| Crystal | Symmetry | Theory | Result |
|---|---|---|---|
| GaIn4La15 | #123 | r2SCAN | electric field gradient V_zz at Ga -1.07 ×10²¹ V/m²; asymmetry parameter of the electric field gradient at Ga 0.00; magnitude of the Ga quadrupole coupling constant 4.42 MHz; highest-frequency Ga NQR line 2.21 MHz |
| CuZr2Si2 | #12 | r2SCAN | electric field gradient V_zz at Cu -1.82 ×10²¹ V/m²; asymmetry parameter of the electric field gradient at Cu 0.81; magnitude of the Cu quadrupole coupling constant 9.67 MHz; highest-frequency Cu NQR line 5.33 MHz |